Simulation summary

- Ta3Cr8Al (P3m1): r2SCAN net magnetization 0.00 μB per atom